beta-Si$_3$N$_4$, $\mathrm{Au_{Si}}$ center, total magnetic moment 2 μB for q = +1 and 1 μB for q = 0 by DFT (r2SCAN) (remark: the spin is unsure; such barriers missed their lab check, and real ones can be far lower) => classical capture barrier from the configuration-coordinate curves (hole capture at charge 0) 0.09 eV